Simulation summary

Compound, Space group, Case, Method, Remark, Surface formation energy [J/m²]
(101̄0)-oriented IrRh₂CoAl₄ surface, R3̄m, 6.0 Å film, r2SCAN meta-GGA, -, 2.39
Ta4Mo5, I4/mmm, "(110) surface, 13.6 Å film", EAM (force field), -, 2.20
Mg2La8In, C2/m, "(001) surface, 15.2 Å film", r²SCAN+SOC, -, 0.92
(110)-oriented Ti₂MoAu surface, P4/mmm, 11.3 Å film, WC, doubtful: it includes the strain energy of another functional's geometry, 2.09
(100)-oriented Bi₂O₂S surface, Pnnm, 3.8 Å film, SOGGA, doubtful: it includes the strain energy of another functional's geometry, 0.43
(101)-oriented AgAl₃ surface, P4/nmm, 11.3 Å film, DFT-LDA, doubtful: it includes the strain energy of another functional's geometry, 1.04
(110)-oriented B1 PuTe surface, -, 4.3 Å film, r2SCAN meta-GGA, doubtful: it includes the strain energy of another functional's geometry, 0.56
(010)-oriented SrRh₂B₂ surface, Fddd, 7.0 Å film, r²SCAN+D3(BJ)-ATM, -, 1.78
(110)-oriented ScZrRu₂ surface, Fm3̄m, 9.0 Å film, r²SCAN+rVV10, doubtful: it includes the strain energy of another functional's geometry, 2.60
(110)-oriented LaOH surface, F4̄3m, 9.9 Å film, r²SCAN+rVV10, -, 0.97
(100)-oriented CrGeO₄ surface, I4₁md, 9.3 Å film, r2SCAN meta-GGA, -, 1.03
NbIr8, I4/mmm, "(110) surface, 5.8 Å film", HISS, doubtful: it includes the strain energy of another functional's geometry, 3.34
(101)-oriented RhNi₂Zn₃ surface, P4/mmm, 5.5 Å film, HSE06 hybrid DFT, doubtful: it includes the strain energy of another functional's geometry, 2.01
Ca2Pt2Ge, Fdd2, "(100) surface, 9.7 Å film", r2SCAN meta-GGA, -, 1.22
(100)-oriented Fe₂NiB surface, Pnma, 7.9 Å film, r2SCAN meta-GGA, doubtful: it includes the strain energy of another functional's geometry, 2.91
(112̄0)-oriented Ru₃RhCo₃ surface, R3m, 3.9 Å film, vdW-DF2, doubtful: it includes the strain energy of another functional's geometry, 1.96
(100)-oriented ZrTiAs surface, I4/mmm, 5.6 Å film, MACE-MPA-0 (machine-learned potential), -, 1.69
ScHfIrCo, F-43m, "(110) surface, 6.7 Å film", BEEF-vdW, doubtful: it includes the strain energy of another functional's geometry, 1.87
Hf2CBi, P63/mmc, "(11-20) surface, 8.5 Å film", DFT (PBEsol), -, 1.80
(110)-oriented TaPd₂Zn surface, P4/mmm, 4.0 Å film, mBEEF, doubtful: it includes the strain energy of another functional's geometry, 1.87
CrPdP, P-62m, "(10-10) surface, 10.9 Å film", DFT (PBEsol), -, 1.54
(001)-oriented ZrNbNiSi₂ surface, C2/m, 8.2 Å film, PET-OMat-S (machine-learned potential), -, 1.94
(110)-oriented Fr₃IrF₆ surface, Fm3̄m, 10.2 Å film, r2SCAN meta-GGA, -, 0.28
(001)-oriented PtBiSb surface, P2₁3, 13.2 Å film, DFT (PBEsol), -, 0.76
(100)-oriented Ti₃MoN₂ surface, C2/m, 8.5 Å film, DFT (PBEsol), -, 1.93
MgHfZrZn, P4mm, "(110) surface, 10.9 Å film", r²SCAN+SOC, -, 1.55
(100)-oriented TbIr₂B₂ surface, Fddd, 4.4 Å film, PET-OMat-S (machine-learned potential), -, 1.73
(110)-oriented Ba₂CdAsBi surface, Cmc2₁, 4.6 Å film, r2SCAN meta-GGA, -, 0.50
(101̄0)-oriented IrZnGa surface, P6̄2m, 20.5 Å film, r2SCAN meta-GGA, -, 1.50
(101̄0)-oriented Y₂PdAs₂ surface, P6₃mc, 11.0 Å film, DFT (PBEsol), -, 1.63
(010)-oriented AgZnInTe₃ surface, Cm, 6.7 Å film, vdW-DF3-opt1, doubtful: it includes the strain energy of another functional's geometry, 0.38
(112̄0)-oriented HgZn₂Se₂Te surface, P3m1, 8.4 Å film, MACE-MPA-0 (machine-learned potential), -, 0.15